Crystal  Case  Method  Remark  Minimum Ru–Al bond length [angstrom]  Maximum bond distance r_max(Ru–Al) [angstrom]  Length of the shortest ruthenium–ruthenium bond [angstrom]  Largest bond length d(Ru–Ru) [angstrom]  Ru(surface)-Cl(adsorbate) bond distance [angstrom]
bare RuAl(110)  surface Ru atom (bonded to 6 Al and 4 Ru, and to Cl of the adsorbate; 0.2 Å above the adsorbate-free surface's top heavy atom; one of 4 alike) beside intact adsorbed NbCl5, coverage 1.00 per nm²  r2SCAN+rVV10  at best metastable, as a reacted form is lower  2.55  2.70  2.99  3.12  2.39